formula, system, theory, remark, EA [eV]
InSe, "2D sheet, bilayer, 180° twist, Se on top of In", hybrid DFT (HSE06), -, 4.29
InGaSeTe, "2D sheet, bilayer, parallel stacking, Te over In", PBE+D3(BJ), doubtful, 4.60
PbI₂, 2D sheet, r²SCAN+D3(BJ), -, 3.68
CdF₂, "2D sheet, bilayer, one layer rotated by 180°, F directly above F", SCAN, -, 5.11
PtSe₂, "2D sheet, two monolayers in the same orientation, selenium above selenium", r²SCAN+rVV10, -, 4.56
GaS, "2D sheet, bilayer, 180° twist, S on top of Ga", MS2, -, 3.91
ZrS₂, "2D sheet, two monolayers stacked with a 180° twist, sulfur above deeper-lying sulfur", DFT (r2SCAN), -, 5.32
MoTe₂, 2D sheet, DFT-LDA, -, 3.90
SnS₂, 2D sheet, HSE06@PBE, -, 4.94
Bi₂SeTe₂, "2D sheet, bilayer, parallel stacking, Te over Se", DFT (r2SCAN), -, 4.50
GaSe, "sheet, two layers, turned 180°, Se over Ga", r²SCAN+D3(BJ), -, 3.64
CoCl₂, 2D sheet, DFT (PBEsol), -, 5.70
WSTe, "2D sheet, bilayer, one layer rotated by 180°, S at the hollow site", PBE+D3(BJ), doubtful, 3.02
WTe₂, "2D sheet, bilayer, 180° twist, Te on top of W", DFT (PBE), -, 3.58
Bi₂Te₃, "2D sheet, two monolayers in the same orientation, tellurium above tellurium", HSEsol, -, 4.36
InGaS₂, 2D sheet, r²SCAN+D3(BJ), doubtful, 4.44
HfSe₂, "2D sheet, bilayer, one layer rotated by 180°, Se at the hollow site", rSCAN, -, 5.61
LaLuGeI2, "sheet, two layers, turned 180°, I over Ge", hybrid DFT (HSE06), "doubtful: the run may have ended in a false, metastable or unconverged electronic or spin state", 4.05
WSeTe, "sheet, two layers, parallel, Se over W", rev-vdW-DF2, doubtful, 3.43
Bi₂Se₂Te, "2D sheet, bilayer, parallel stacking, Se over Te", HSE06@PBE, -, 4.60
InGaSe₂, "2D sheet, bilayer, one layer rotated by 180°, Se at the hollow site", PBE+D3(BJ), doubtful, 4.34
BiSbSe3, "sheet, two layers, parallel, Se over a deeper Se", MS2, doubtful, 4.96
BiSbSeTe₂, "2D sheet, bilayer, 180° twist, Te on top of Sb", PBEsol+D3, doubtful, 4.57
SnSSe, "sheet, two layers, turned 180°, Se over S", r²SCAN+D3(BJ), doubtful, 5.73
Sb₂Se₂Te, 2D sheet, r²SCAN+D3(BJ), -, 4.57
BiSbTe₃, "2D sheet, bilayer, one layer rotated by 180°, Te directly above Te", PBE+D3(BJ), doubtful, 4.20
InS, 2D sheet, MS2, -, 4.39
Ga2SeS, "sheet, two layers, parallel, S over Ga", PBE+D3(BJ), doubtful, 3.74
SnBiSbTe₄, 2D sheet, rev-vdW-DF2, -, 4.52
InTe, "sheet, two layers, parallel, Te over a hollow", optB86b-vdW, doubtful, 4.18
NiClBr, 2D sheet, PBE+D3(BJ), doubtful, 4.99
TiS₂, "2D sheet, bilayer, 180° twist, S on top of Ti", SCAN, doubtful, 5.87